crystal  symmetry  system  theory  result
C10H18O3  P-1, no. 2  -  r2SCAN+rVV10  stiffness coefficient c11 18.7 GPa; stiffness coefficient c12 8.0 GPa; stiffness coefficient c13 7.6 GPa; stiffness coefficient c22 25.5 GPa; stiffness coefficient c23 7.0 GPa; stiffness coefficient c33 25.9 GPa
LaYIn6  P-6m2  -  r²SCAN  reflectivity at 450 nm 62 %; reflectivity at 550 nm 69 %; reflectivity at 633 nm 73 %; reflectivity at 650 nm 73 %
K2PbPuCl8  Pmmm, no. 47  -  r2SCAN+rVV10  me* along a 3.3 m_e
SrCaMnGaO5  C2, no. 5  -  HSE06  max abs(m) in Mn atomic spheres 3.25 Bohr magnetons
La14ScIn  P4/mmm  -  r²SCAN  average QTAIM charge of La 0.10 e; average QTAIM charge of Sc 0.16 e; average QTAIM charge of In -1.62 e
Ca2PtCu3Ga4  P-4m2  -  r²SCAN  shear modulus μ 33.0 GPa; Young's modulus E 87.7 GPa; Poisson's ratio σ 0.33; crystallographic density Dx 7.01 g cm⁻³; bulk modulus 84.4 GPa; universal anisotropy index A^U 0.25
Gd2Co12P7  P-6, no. 174  -  r²SCAN  5d orbital population per Gd atom (occupied states) 2.6; 4f orbital population per Gd atom (occupied states) 7.1; gadolinium 4f band centre (filled states only, Fermi level at zero) -4.53 eV; 3d orbital population per Co atom (occupied states) 7.9; cobalt 3d band centre (filled states only, Fermi level at zero) -2.34 eV; 3p orbital population per P atom (occupied states) 3.7
MnP2S8  P-1, no. 2  -  r2SCAN+rVV10  volume 22.0 Å³/atom
C14H18Cl2N2  C2  -  HSE06  theoretical minimum direct band gap 5.03 eV; theoretical energy gap including spin-orbit interaction 4.81 eV
La3Te4O10Cl5  P-1, no. 2  -  r²SCAN  5d orbital population per La atom (occupied states) 1.1; occupied La 5d band center relative to the valence band maximum -2.65 eV; 4f orbital population per La atom (occupied states) 0.2; occupied La 4f band center relative to the valence band maximum -1.72 eV; 5s orbital population per Te atom (occupied states) 1.4; occupied Te 5s band center relative to the valence band maximum -8.19 eV
PaIBr3  C2/m, no. 12  -  r2SCAN+rVV10  Vzz at the I nucleus -21.8 ×10²¹ V/m²; I quadrupolar asymmetry parameter ηQ 0.20; I quadrupolar coupling magnitude 363 MHz; highest-frequency I NQR line 108 MHz
Ta6RhSb  Pm-3  -  r²SCAN  CIELAB lightness L* 84; CIE 1976 a* coordinate 0.00; b* 7; chroma (C*ab) 7
HfTa2Pd9  I4/mmm  -  r²SCAN  density of states at the Fermi level 0.31 per eV per atom
MgFe6P4  P-6m2, no. 187  -  r²SCAN  magnetic polarization J 0.51 T; spin polarisation P(EF) -44 %
Nb6FeIr  Pm-3, no. 200  -  r²SCAN  density of states at the Fermi level 0.84 per eV per atom
SrBe2(PO4)2  P21/c, no. 14  -  r²SCAN  nearest-neighbour P–O distance 1.52 angstrom; nearest-neighbour Be–O distance 1.59 angstrom; nearest-neighbour Sr–O distance 2.56 angstrom
TiZn3  Pmmn, no. 59  -  r²SCAN  heat of formation -0.16 eV/atom
Sn6Se5S  C2/m  119Sn Mössbauer spectrum  r2SCAN+rVV10  ⟨δ⟩ relative to CaSnO3 or SnO2 3.71 mm/s
LaPd4Zn  Cmmm  -  r²SCAN  volume 18.1 Å³/atom
C5H9FN2O3  P212121, no. 19  -  HSE06  theoretical energy band gap 6.31 eV
Pd3Au2Bi  Cmmm, no. 65  -  r²SCAN  volume 17.5 Å³/atom
Hf2ZrIrAu2Al3  Amm2, no. 38  -  r²SCAN  nearest-neighbour Au–Al distance 2.60 angstrom; nearest-neighbour Ir–Al distance 2.60 angstrom; nearest-neighbour Hf–Ir distance 2.73 angstrom; nearest-neighbour Zr–Ir distance 2.78 angstrom
FeAlF6  P-31c, no. 163  -  r2SCAN+U  magnetic moment per atom 0.00 μ_B/atom
AgRuO3  R-3c, no. 167  -  r²SCAN  volume 12.7 Å³/atom